Simulation summary

Ta6PdPt [Pm-3] (uniaxial [111] strain of +1.6%, laterally clamped) was studied in r2SCAN meta-GGA, where its mean distance to the nearest neighbour equals 2.669 Å, its shortest distance from Pt to its first shell of neighbours equals 2.894 Å and its longest distance from Pt to its first shell of neighbours equals 2.914 Å. WTa2VC3 [R3m] was studied in r2SCAN meta-GGA, where its volume equals 11.4 Å³/atom. ordered Sn0.5Ge1.5O3 [R3] was studied in r2SCAN+rVV10, where its volume equals 14.2 Å³/atom. scheelite-type CaMoO4 (-2% (001) biaxial strain) was studied in DFT (PBEsol), where its static dielectric constant equals 11.7. Experimentally, unstrained CaMoO4 (I41/a) has a static permittivity of 10.79. Within PET-OMat-S (machine-learned potential), Hf4CuAl [P4/mmm] is found to have a lowest optical phonon at the zone centre (negative if imaginary) of 64.42 cm⁻¹. Zn3V2O8 [R-3m] was studied in HSE06 hybrid DFT, where its volume equals 11.1 Å³/atom. BaF2 [P6_3/mmc] (P = 16 GPa) was studied in DFT (PBEsol), where its electron effective mass equals 0.52 m_e. Ta5Pd2 [I4/mmm] was studied in WC, where its density of states within about 0.2 eV of the Fermi level equals 0.839 states/eV per atom.